Calculated properties

Calculations on SnMg2O2Se2 [#8] with PBEsol yield an average bond length from Sn to its 2 closest atoms of 2.007 Å.